{"formula": "aqueous half-reaction [TiOF4]²⁻ + H2O + H⁺ + e⁻ ⇌ [TiF4(OH)(H2O)]²⁻", "xc": "LC-ωPBE-D3(BJ)/SMD//B3LYP-D4 with no outer waters", "remark": "the same calculation in ωB97M-V/SMD missed its lab check; the method's mean absolute error on like measurements is 0.44 V", "standard electrode potential vs SHE [V]": -0.62}
{"formula": "wurtzite AlN", "sg": "P63mc", "case": "C on N's site next to a vacancy of Al, net spin 0 μB at charge -2 and 1 μB at charge -3, in a metastable form at charge -2", "xc": "DFT-r2SCAN", "remark": "the pair isn't bound at some charges; such barriers missed their lab check, and real ones can be far lower", "ΔE_b for electron capture, q = -2 (classical, from potential energy curves along the configuration coordinate) [eV]": 1.45, "electron capture barrier from Marcus theory (initial charge state -2) [eV]": 1.52, "Marcus barrier for valence-band hole capture by the -3 charge state [eV]": 1.90}
{"formula": "hydroxylated bixbyite Y2O3(111), with 3.1 bridging OH per nm²", "case": "C atom (in C3H9Si; bonded to 3 H and Si; C-Si 1.88 Å) of reacted SiMe3Cl (split into C3H9Si (on O) and Cl (on Y)), coverage 0.52 per nm²", "xc": "PBEsol ΔSCF on r2SCAN+rVV10 geometries", "remark": "not checked against measurements; other products may be lower", "core-level shift (CLS) of C 1s relative to the C atom with 3 H and one Si as nearest neighbors in the free Me3SiCl molecule [eV]": -1.55}
{"formula": "N/Mo(100) at a coverage of 10.1 atoms/nm²", "case": "recoil ejection of Mo from the surface, Mo pushed directly away from the surface along its normal, 9 Mo-Mo and 4 Mo-N bonds holding it, 0.25 Å beneath the uppermost atom, 0.79 nm² cell at 0 K", "xc": "RPBE on r2SCAN geometries", "remark": "the same calculation in r2SCAN missed its lab check on differences between elements' cohesive energies", "E_removal (neutral Mo to infinite separation, unrelaxed) [eV]": 7.22}
{"formula": "vacuum-separated HfO2 (-111) slab containing 6 cation layers and constructed from the monoclinic structure (space group P21/c)", "case": "adsorbate 2 H2O on each face, 2 La on Hf site(s) and 1 O vacancy per 44 Å² surface cell, dopants in the second cation layer from a face", "xc": "r2SCAN on r2SCAN+rVV10 geometries", "remark": "not checked against measurements", "La dopant formation energy with hexagonal La2O3 as source and monoclinic HfO2 as sink [eV per La]": 0.923}
{"formula": "extra Ti atom in OSG (SiCOH) in which one quarter of the bridges are CH2", "case": "in charge state +3, E_F = (E_VBM + E_CBM)/2, averaged over the most favourable site per cell", "xc": "HSE06 on r2SCAN geometries", "remark": "not checked against measurements; the glass is a bond-switching model", "solution energy relative to an isolated Ti atom [eV]": 0.86}
{"formula": "amorphous oxide of In and Zn in the atomic ratio 2:1", "case": "O atom (bonded to 3 In; to 4 In without the defect; 2.65 Å from the defect) at an O vacancy (charge +2; the missing O was bonded to 3 In; nearest metals In at 2.0 Å, In at 2.3 Å, Zn at 3.3 Å, In at 3.3 Å and In at 3.6 Å)", "xc": "DFT-r2SCAN", "remark": "such values missed their lab check; a learned potential made the glass; the structure isn't a minimum in HSE06; includes a lasting rearrangement of the glass", "¹⁷O C_Q [MHz]": 4.99, "asymmetry parameter η of the electric field gradient tensor": 0.57}
{"formula": "NiSi", "sg": "Pnma, #62", "case": "vacancy-mediated Os diffusion, replacing nickel, paired with a nickel vacancy, b the shortest and c the longest axis", "xc": "PBEsol on r2SCAN geometries", "remark": "the same calculation in r2SCAN missed its lab check", "activation energy of diffusion at a fixed vacancy concentration [eV]": 2.96}
{"formula": "zinc-blende InP", "sg": "F-43m", "case": "interstitial Ga, in the lowest form on its migration path", "xc": "DFT-r2SCAN", "remark": "this method missed its lab check", "elastic dipole P at charge +3, Fermi level at the valence band maximum, with P_ij = P δ_ij (positive for expansion of the host) [eV]": 11.1}
{"formula": "atomic P on the Si-terminated (112) surface of tetragonal WSi2", "case": "phosphorus in the energetically favored site, area density 1.2 nm⁻²", "xc": "rev-vdW-DF2", "largest host-lattice atomic displacement u_max [Å]": 0.34, "host deformation energy [eV]": 0.35}
{"formula": "initially bare rutile GeO2(110) surface at HF coverage of 3.7 nm⁻²", "case": "removal of one surface atom as H2O(g), simulation cell with a 1.07 nm² cross-section parallel to the surface", "xc": "HSE06//r2SCAN+rVV10", "remark": "not checked against measurements; an upper bound; sensitive to the slab's thickness", "lowest-energy removal cost among the sites examined, any ligands taken off the surface [eV]": 2.94}
{"formula": "(101)-oriented alpha-cristobalite SiO2 with 4.9 Q3 Si-OH surface sites per nm²", "case": "band of the bend of OH bonded to Hf and Si (mixed with the Si-O stretch of OH bonded to Si; bend of OH bonded to Si; the higher in wavenumber of 2 such; 2 modes per cell) at the reacting site before the step Hf-O-H* + TiCl4 → Hf-O-TiCl3* + HCl (earlier: HfCl4 binds at O-H and loses Cl as HCl, then H2O replaces the grafted group's Cl with OH, releasing HCl (three times)), cell covering 1.6 square nanometres", "xc": "r2SCAN+rVV10", "contribution of the assigned motion to the band [%]": 34}
{"formula": "O monomer on Rh(100)", "xc": "transition-state theory on r2SCAN+rVV10", "remark": "this method missed its lab check on barriers; the program warned about an electronic state", "adatom hop rate per path along the easy diffusion direction at 25 °C [s⁻¹]": 7.8e+07, "adatom hop rate per path along the easy diffusion direction at 100 °C [s⁻¹]": 6.3e+08, "adatom hop rate per path along the easy diffusion direction at 250 °C [s⁻¹]": 6.6e+09, "adatom hop rate per path along the easy diffusion direction at 400 °C [s⁻¹]": 2.4e+10}
{"formula": "amorphous 2:1:1 indium-gallium-zinc oxide", "case": "In atom (bonded to 4 O; 3.95 Å from the defect) at an O vacancy holding two H (charge 0; as two H on metals; the missing O was bonded to 3 In; nearest metals In at 1.9 Å, In at 2.1 Å, In at 2.3 Å, In at 3.1 Å and Ga at 3.4 Å)", "xc": "DFT-r2SCAN", "remark": "not checked against measurements; a learned potential made the glass; with the core hole its sign may differ", "initial-state In 1s core-level shift (CLS) from the mean In binding energy in the defect-free film [eV]": 0.32, "initial-state indium 1s core-electron binding energy minus that of the same atom without the defect [eV]": 0.14}
{"formula": "clean Co(0001) surface", "case": "C atom (in C2H6Al; bonded to 3 H and Al; C-Al 2.02 Å) of the adsorbed product of the step AlHMe2 → AlMe2* + H*, surface coverage 1.19 nm⁻²", "xc": "PBEsol ΔSCF on r2SCAN+rVV10 geometries", "remark": "its lab check passed, but had no case like this; the product may have lower forms", "C 1s core-level binding energy (CLBE, Fermi-level reference, aligned to one measured peak) [eV]": 283.13}
{"formula": "alpha-Al2O3", "sg": "R-3c, #167", "case": "Na atom occupying an Al lattice site (NaAl), charge 0, spin 1, about C1 symmetry, nucleus: Al with 6 O at 1.78 to 2.03 Å, 1.96 Å from the atom with the most spin, mean of 2 alike", "xc": "PBEsol on HSE06 geometries", "remark": "the isotropic part lacks core polarization", "²⁷Al isotropic hyperfine coupling constant [MHz]": -6.39, "axial part b of the aluminum-27 hyperfine interaction (A∥ = A_iso + 2b) [MHz]": 0.33}
{"formula": "clean GaN(11-20)", "case": "reaction Mg(C5H5)2(g) → MgC5H5* + C5H5* (dissociative adsorption; MgC5H5 goes to the Ga atom and C5H5 to the N atom) at two top atoms that face each other across a trough (bare Ga and bare N), 1.14 nm² cell", "xc": "rev-vdW-DF2//r2SCAN+rVV10", "remark": "r2SCAN+rVV10 missed its lab check on barriers; a higher saddle may lie on the way; a lower path may exist; crowded by its periodic images; one fragment hasn't reached its own site; the saddle covers only a later part of the step; the saddle covers only part of the step", "reverse barrier [eV]": 1.53}
{"formula": "amorphous In2O3 (a-In2O3)", "case": "O atom (bonded to 3 In; 2.99 Å from the defect) at interstitial H (charge -1; as H on metal; nearest metals In at 1.7 Å, In at 3.1 Å, In at 3.1 Å, In at 3.2 Å and In at 3.5 Å)", "xc": "DFT-r2SCAN", "remark": "such values missed their lab check; a learned potential made the glass; usually not the lowest form at this charge; includes a lasting rearrangement of the glass", "¹⁷O C_Q [MHz]": 5.81, "asymmetry parameter η of the electric field gradient tensor": 0.20}
{"formula": "4H-SiC", "case": "Mg–O complex (MgSi–OC), 4H polytype, charge +1, spin 1/2, on the hexagonal site of C and the quasi-cubic site of Si, about C1 symmetry, nucleus: Mg with 3 C at 2.05 to 2.16 Å and 1 O at 2.09 Å, part of the defect, 2.16 Å from the atom with the most spin", "xc": "DD-PBE0 on HSE06 geometries", "remark": "the isotropic part lacks core polarization", "²⁵Mg isotropic hyperfine coupling constant [MHz]": 7.17, "anisotropic ²⁵Mg hyperfine coupling constant b (A∥ = a + 2b) [MHz]": -3.35}
{"formula": "Si-Si bond cleavage at SiH(OH)-SiH2 in the ring SiH(OH)(SiH2)5 by HF2⁻ in aqueous solution (a-Si cluster model)", "case": "3 additional explicit H₂O, etchant at 1 mol L⁻¹, associative reaction path", "xc": "PBE0-D3(BJ)/SMD//B3LYP-D4", "remark": "this method missed its lab check", "relative Gibbs energy of the pre-reactive complex (25 °C, separated reactants as zero) [kJ/mol]": 19.0, "free energy of activation from the separated reactants to the first transition state at 25 °C (Si–F bond formation with 2 hydrogen transfers) [kJ/mol]": 48.6, "Gibbs energy change from the separated reactants to the first intermediate (adduct) at 25 °C [kJ/mol]": 42.9, "ΔG_TS2 (Si-Si breaking, T = 25 °C, relative to the free reactants) [kJ/mol]": 58.1, "Gibbs free energy of the second intermediate (bond cleaved, new group on the central atom) relative to the separated reactants at 25 °C [kJ/mol]": 52.8, "Gibbs free energy of TS3 (3 H transfers) relative to the separated reactants at 25 °C [kJ/mol]": 51.8}
{"formula": "clean RuAl(110) surface with an adsorbed Ta_3 cluster", "case": "lowest-energy structure found, unreacted with the surface", "xc": "DFT-PBEsol", "remark": "the same calculation in r2SCAN+rVV10 missed its lab check", "binding energy per atom relative to isolated adatoms (positive = bound) [eV]": -0.15, "binding energy of one atom to the rest of the adsorbed cluster, relative to an isolated adatom (positive if bound) [eV]": 0.11, "formation energy per atom relative to the bulk metal [eV]": 0.83, "energy released per atom on forming the adsorbed cluster from free gas-phase atoms (positive if exothermic) [eV]": 8.10}
{"formula": "otherwise H-passivated Si(001)-2×1 surface", "case": "reaction H2Se(g) → SeH* + H* (dissociative adsorption) at neighbouring atoms of two dimers in one row (bare Si and bare Si), cell cross-section 2.36 nm² parallel to the surface", "xc": "r2SCAN+rVV10", "change in the pre-reaction adsorption energy on including ZPE [eV]": 0.07, "zero-point vibrational energy (ZPVE) correction to the reaction energy of the product relative to the separated reactants [eV]": 0.08}
{"formula": "amorphous 5:1:3 indium-gallium-zinc oxide", "case": "O atom (bonded to 4 In at 2.11 to 2.14 Å), quenched structure 6, no defects", "xc": "LAK on r2SCAN geometries", "remark": "such values missed their lab check; a learned potential made the glass", "¹⁷O C_Q [MHz]": 1.67}
{"formula": "reaction Ir(hfac)(CO)2(g) + 5/2 O3(g) → Ir(s) + CF3CHO(g) + 3/2 CF2O(g) + 1/2 CO2(g) + 3 CO(g) + 5/2 O2(g)", "case": "hfac: hexafluoroacetylacetonate", "xc": "ωB97M(2) with measured sublimation enthalpies", "remark": "the same calculation in ωB97M-V missed its lab check", "ΔH_rxn(298 K) [eV]": -7.36}
{"formula": "the reaction H2* → 2 H* on Ru(10-15) precovered with 14.8 H per nm²", "case": "1.35 nm² cell", "xc": "r2SCAN+rVV10//rev-vdW-DF2", "remark": "the same calculation in rev-vdW-DF2 missed its lab check on clean surfaces' barriers; the layer has a lower arrangement that the search missed", "energy of the activated complex relative to the reactant in the gas phase [eV]": -0.45, "change in transition-state energy from the clean surface, with both energies relative to the gas [eV]": 0.25}
{"formula": "Cl/Cu(100) at a coverage of 1.0 atoms/nm²", "case": "recoil ejection of CuCl from the surface, collective kick of the CuCl unit (shared ligands in) along the surface normal, outward, 8 Cu–Cu and 3 Cl–Cu bonds to the surface, Cu at −1.67 Å relative to the highest atom, 1.01 nm² cell, 0 K, one 5.193 eV trajectory", "xc": "r2SCAN molecular dynamics", "vertical displacement of CuCl at 16.71 fs [Å]": 0.52, "vertical displacement of CuCl at 34.89 fs [Å]": 1.03, "vertical displacement of CuCl at 54.19 fs [Å]": 1.50, "vertical displacement of CuCl at 80.81 fs [Å]": 2.06, "vertical displacement of CuCl at 107.09 fs [Å]": 2.52, "vertical displacement of CuCl at 142.27 fs [Å]": 3.02}
{"formula": "gaseous Co(CO)2(NO)", "case": "name: dicarbonyl(nitrosyl)cobalt", "xc": "binary-encounter-Bethe (BEB) theory on G0W0 levels//ωB97X-D3(BJ)", "remark": "not checked against measurements; spin-contaminated", "total cross section for ionization by electron impact at 10 eV [Å²]": 0.324, "total cross section for ionization by electron impact at 12 eV [Å²]": 0.880, "total cross section for ionization by electron impact at 15 eV [Å²]": 1.65, "total cross section for ionization by electron impact at 20 eV [Å²]": 3.66, "total cross section for ionization by electron impact at 30 eV [Å²]": 7.48, "total cross section for ionization by electron impact at 50 eV [Å²]": 11.3}
{"formula": "isolated Ir atom adsorbed at the B-type ledge of Os(0001) (triangular microfacet geometry)", "xc": "transition-state theory on r2SCAN+rVV10", "remark": "this method missed its lab check on barriers", "terrace site-to-site jump frequency per path at 25 °C [s⁻¹]": 3.1, "terrace site-to-site jump frequency per path at 100 °C [s⁻¹]": 780, "terrace site-to-site jump frequency per path at 250 °C [s⁻¹]": 430000, "terrace site-to-site jump frequency per path at 400 °C [s⁻¹]": 1.4e+07}
{"formula": "(In, Cl) co-doped anatase TiO2 (1 In_Ti + 1 Cl_O in 16 f.u.)", "case": "most stable of the configurations tested, unstressed", "xc": "DFT (LDA)", "remark": "the same calculation in r2SCAN+rVV10 missed its lab check; the rutile cell can't hold a distortion that may lower it; these methods wrongly put other TiO2 phases below rutile", "E − E_rutile [meV per formula unit]": 10.2}
{"formula": "bilayer of WSiGeN4 (N-Ge-N-W-N-Si-N from the bottom) on WSi2N4 in AbBcBbA CbBaBbC stacking", "case": "stacking listed bottom to top, anions in uppercase, layers strained to a common in-plane lattice constant", "xc": "rev-vdW-DF2", "remark": "not checked against measurements", "energy relative to AbBcBbA BaAcAaB stacking [meV per unit cell]": 35.41, "interlayer spacing d (between the facing atomic planes) [Å]": 3.057, "electrostatic potential step Δφ across the slab (vacuum above minus below) [mV]": 526.1, "rigid-layer shear (C) mode frequency [cm^-1]": 8.3, "interlayer breathing mode frequency in the rigid-layer approximation [cm^-1]": 24.4}
{"formula": "aqueous conversion of [Ce(NCS)(H2O)7]²⁺ (dodecahedral, doublet, ligand bound by 1 N) to [Ce(NCS)(H2O)8]²⁺ (capped square antiprismatic, doublet, ligand bound by 1 N)", "case": "balanced by liquid water; ligand, in any protonation state: thiocyanate", "xc": "LC-ωPBE-D3(BJ)/SMD//B3LYP-D4 with no outer waters", "remark": "not checked against measurements", "ΔG°(25 °C) [kJ/mol]": 6.4}
{"formula": "ZrHfO4", "sg": "Pc, #7", "case": "Y–Y complex (YHf–YZr), polar orthorhombic phase, Hf and Zr in alternate (001) planes, charge -1, spin 1/2, about C1 symmetry, nucleus: Hf with 7 O at 2.05 to 2.21 Å, 2.16 Å from the atom with the most spin", "xc": "PBEsol on HSE06 geometries", "remark": "this charge is never the stable one", "net unpaired spin inside the atomic Voronoi polyhedron [electrons]": -0.011}